At the PBEsol level, NbVN2 (Pmm2, orthorhombic) (under uniaxial strain of -1.5% in the [100] direction) shows a first-shell Nb bond distance (max.) of 2.242 Å and an average transverse strain of 0.321 %.

According to PBE, Nb4Co7Cu (P2/m, monoclinic) (under uniaxial strain of +1% in the [001] direction) has a first-shell Nb bond distance (max.) of 2.995 Å and an average transverse strain of -0.322 %.

According to PBEsol, Ta2Nb2V2C5N (Pm, monoclinic) (biaxial ε∥ = +2%, (001) plane) has a first-shell Nb bond distance (max.) of 2.186 Å and a lattice strain perpendicular to the (001) planes of -2.539 %.

At the PBE+D3(BJ) level, NbPtS4 (C2/m, monoclinic) (1.5 GPa) shows a first-shell Nb bond distance (max.) of 2.466 Å and a volume change of -3.322 %.

According to PBE, Pb2BiNbO6 (Amm2, orthorhombic) (under uniaxial strain of +1% in the [001] direction) has a first-shell Nb bond distance (max.) of 1.922 Å and an average transverse strain of -0.155 %.

At the PBEsol level, Nb4Cr4CN3 (Amm2) shows a first-shell Nb bond distance (max.) of 2.281 Å.

According to PBE, ordered Ta0.5Nb0.5N (Pmm2, orthorhombic) (biaxial ε∥ = -1%, (010) plane) has a first-shell Nb bond distance (max.) of 2.233 Å and a lattice strain perpendicular to the (010) planes of 0.571 %.

According to PBE, ZrTaNbN3 (Imm2, orthorhombic) (under uniaxial strain of +1% in the [100] direction) has a first-shell Nb bond distance (max.) of 2.322 Å and an average transverse strain of -0.302 %.

According to PBEsol, Ta2NbSi6 (C222, orthorhombic) (biaxial ε∥ = +1%, (001) plane) has a first-shell Nb bond distance (max.) of 2.842 Å and a lattice strain perpendicular to the (001) planes of -0.333 %.

According to PBEsol, ordered NbAs0.5P0.5 (Imm2, orthorhombic) has a first-shell Nb bond distance (max.) of 2.603 Å.

At the r2SCAN level, Ti2Nb3Mo3 (Pmm2, orthorhombic) (biaxial ε∥ = -1.2%, (010) plane) shows a first-shell Nb bond distance (max.) of 3.296 Å and a lattice strain perpendicular to the (010) planes of 1.440 %.

At the PBEsol level, α-diniobium carbide (Pnma, orthorhombic) (under uniaxial strain of -1.6% in the [010] direction) shows a first-shell Nb bond distance (max.) of 2.226 Å and an average transverse strain of 0.369 %.

According to PBEsol, ordered Ta1.5Nb1.5Sn (Pmm2, orthorhombic) has a first-shell Nb bond distance (max.) of 3.266 Å.

At the PBEsol level, AsNbO4 (Pna2_1, orthorhombic) (under uniaxial strain of +1.6% in the [001] direction) shows a first-shell Nb bond distance (max.) of 2.243 Å and an average transverse strain of -0.227 %.

At the PBE level, NbReB (Fmmm, orthorhombic) (under uniaxial strain of -1.5% in the [001] direction) shows a first-shell Nb bond distance (max.) of 3.087 Å and an average transverse strain of 0.430 %.

According to r2SCAN, ordered Ta0.25Nb0.75P (C2, monoclinic) (under uniaxial strain of +1.5% in the [100] direction) has a first-shell Nb bond distance (max.) of 2.572 Å and an average transverse strain of -0.319 %.

According to PBE, Li2TaNbO6 (Pmm2, orthorhombic) has a first-shell Nb bond distance (max.) of 2.000 Å.

According to PBE, Ti3NbB4 (Pm, monoclinic) (biaxial ε∥ = -1.2%, (010) plane) has a first-shell Nb bond distance (max.) of 2.529 Å and a lattice strain perpendicular to the (010) planes of 0.440 %.

At the PBEsol level, Ta2NbN3 (Imm2, orthorhombic) shows a first-shell Nb bond distance (max.) of 2.232 Å.

At the LDA level, TaNbO5 (Pmn21) (+1.5% biaxial strain in the (001) plane) shows a first-shell Nb bond distance (max.) of 2.174 Å and a lattice strain perpendicular to the (001) planes of -1.271 %.

At the r2SCAN level, TiNb2TaC4 (P2/m, monoclinic) (under uniaxial strain of +1.5% in the [100] direction) shows a first-shell Nb bond distance (max.) of 2.259 Å and an average transverse strain of -0.338 %.

According to PBEsol, NbW3 (Cmmm) (-3% biaxial strain in the (001) plane) has a first-shell Nb bond distance (max.) of 2.818 Å and a lattice strain perpendicular to the (001) planes of 2.651 %.

According to PBEsol, Nb7V (P2/m, monoclinic) (under uniaxial strain of +1.6% in the [010] direction) has a first-shell Nb bond distance (max.) of 3.306 Å and an average transverse strain of -0.713 %.

At the PBEsol level, RuV2NbO8 (Cm, monoclinic) (under uniaxial strain of +1.5% in the [001] direction) shows a first-shell Nb bond distance (max.) of 2.260 Å and an average transverse strain of -0.410 %.